1. NbRuFeIn in F4̄3m, no. 216: PBEsol density of states within about 0.2 eV of the Fermi level 0.260 states/eV per atom, mean Fermi velocity 1.983 10⁵ m/s, shear modulus (Hill average) 96.39 GPa, Young's modulus (Hill average) 252.6 GPa, elastic constant C11 339.3 GPa, elastic constant C12 163.1 GPa